[HSE12s] Ag₂GeS₂Se (#36), (110) slab, 6.0-Å-thick slab: theoretical band gap = 2.80 eV
[HISS] MgPt₈ (#139), (110) slab, 5.9-Å-thick slab: theoretical band gap = 0.00 eV
[WC] TaRu2 (I41/amd), (001) surface, 18.0 Å film: theoretical band gap = 0.00 eV
[PBEsol] TaRuCo2 (I4/mmm): theoretical band gap = 0.00 eV
[r2SCAN] Cd₆SSe₅ (#157), (10-10) slab, 6.4-Å-thick slab: theoretical band gap = 2.20 eV
[WC] GeHfO₃ (#160): theoretical band gap = 3.53 eV
[PBEsol] Y₄HfRh₅ (#123), (110) slab, 4.7-Å-thick slab: theoretical band gap = 0.00 eV
[HSE06] Hf2PtAu, (001) film, about 13 Å thick (on the ordered crystal's own axes): theoretical band gap = 0.00 eV
[HSE06] Ir2MnTe6 (C2/m), (010) surface, 7.9 Å film: theoretical band gap = 0.00 eV
[MS0] Ba₅ZnIn₂, (010)-oriented film, ~7 Å thick, indexed on the ordered crystal's axes: theoretical band gap = 0.00 eV
[SOGGA] Zr₃Au₃Cu₂ (#189): theoretical band gap = 0.00 eV
[HSE06] Zr₃Fe₂Cu, (110)-oriented film, ~9 Å thick, outermost Cu replaced by Au: theoretical band gap = 0.00 eV